Simulation summary

When the reaction [C5H7O2]* + HfCl4 → Cl* + [C5H7O2]HfCl3 at a full inhibitor layer of acetylacetone (enol) (bound by Hacac + NH2* → C5H7O2* + NH3; 3.4 per nm²), less one molecule per cell, on amorphous Si3N4 surface with 4.3 NH2 nm⁻² and 4.3 NH nm⁻² (1.16 nm² cell) is calculated with rev-vdW-DF2//r2SCAN+rVV10 (remark: not checked against measurements; its edge-sharing tetrahedra may be unusually reactive; one patch of a glass that a learned potential made; the slab has a lower form), the E(adsorbed products) − E(separated reactants) is -0.26 eV.
We ran rev-vdW-DF2//r2SCAN+rVV10 on the reaction RuO4 → RuO3* + O* at a full inhibitor layer of N,N-dimethylaniline (bound by PhNMe2 → C8H10N* + ½ H2; 1.9 per nm²) on bare Ru(0001) (1.57 nm² cell) (remark: not checked against measurements; its electronic state is in doubt; other bonds change too; the inhibitors move aside, over an unknown barrier) and found that its E(adsorbed products) − E(separated reactants) is -3.41 eV.
When the reaction CH2CH2CHC* → CHCH2CHC* + H* on Ir(211) is calculated with r2SCAN+rVV10//rev-vdW-DF2 (remark: not checked against measurements), the energy change of the surface reaction, each species adsorbed on its own is -0.32 eV.
When the reaction HfCl4 → HfCl3* + Cl* (dissociative adsorption) on bare TiN(100) facet (1.16 nm² cell) is calculated with r2SCAN+rVV10 (remark: not checked against measurements; its electronic state is in doubt), the ΔE_rxn from the separated reactants to the product is -2.15 eV.
We ran rev-vdW-DF2 on bond scission in adsorbed AlH2(N(CH3)2) yielding the adsorbates AlH2 and N(CH3)2 on the Mo(110) facet (remark: this method puts whole depositions too far uphill) and found that its energy change of the surface reaction, each species adsorbed on its own is 0.00 eV.
When SiH4* + Cl* -> SiH3* + HCl* on Cu (111) is calculated with RPBE//rev-vdW-DF2 (remark: not checked against measurements), the energy change of the surface reaction, each species adsorbed on its own is 0.28 eV.
When the surface reaction Mo(NH3)(CO)3(ads) → Mo(NH2)(CO)3(ads) + H(ads) on the Mo/N-terminated (001) plane of β-Mo2N is calculated with RPBE//rev-vdW-DF2 (remark: this method puts whole depositions too far uphill), the energy change of the surface reaction, each species adsorbed on its own is -0.23 eV.
We ran optB88-vdW//r2SCAN+rVV10 on the reaction Ru(tmm)(CO)3 → C7H5O3Ru* + H* (by C-H scission; Ru(tmm)(CO)3 = tricarbonyl(trimethylenemethane)ruthenium) at a full inhibitor layer of 3-hexyne (bound by hexyne → C6H9* + ½ H2; 3.4 per nm²) on clean Co(0001) (1.47 nm² cell) (remark: not checked against measurements) and found that its E(adsorbed products) − E(separated reactants) is 1.56 eV.
We ran RPBE//r2SCAN+rVV10 on the reaction AsH2* + H* → AsH* + H2(g) (elimination from an adsorbed fragment; the group's H leaves with the other site's H) at two bonded surface atoms (Si-AsH2 and Si-H) on Si(110) with all other surface sites terminated by H (1.25 nm² cell) (remark: not checked against measurements; the path's product lies well above the lowest) and found that its reaction energy ΔE with the products at infinite separation is 1.82 eV, its reaction energy (to the adsorbed products, before desorption) is 1.84 eV and its energy of desorption of the volatile reaction product is -0.03 eV.
We ran optB88-vdW//rev-vdW-DF2 on the CHCCH* fragmentation step giving CHC* + CH* on a NiSi(111) slab with an Ni/Si mixed termination (remark: not checked against measurements) and found that its energy change of the surface reaction, each species adsorbed on its own is 0.69 eV.
We ran r2SCAN+rVV10 on the reaction Si-N + HF → Si-F + H-N of one molecule with one Si-N bond in amorphous Si36N22C28H54 (SiCN:H, [H] = 39 at.%) (at one 1.77 Å bond picked for a low transition state, with the attacked Si bonded to 1 H and 3 N, and the leaving N to 1 H and 2 Si at angles of 114° and 126° to the bond) (remark: this method missed its lab check on reaction energies; the glass is a bond-switching model) and found that its net reaction energy E_rxn (reference: molecule in vacuum and empty glass matrix, negative values favorable) is -1.15 eV.
We ran r2SCAN+rVV10//rev-vdW-DF2 on the reaction Ti(N(CH3)2)2Cl2* + Al* → Ti(N(CH3)2)2Cl* + AlCl* on Al-terminated γ-TiAl(110) (remark: this method puts whole depositions too far uphill; the slab's lower magnetic state isn't used) and found that its energy change of the surface reaction, each species adsorbed on its own is -0.71 eV.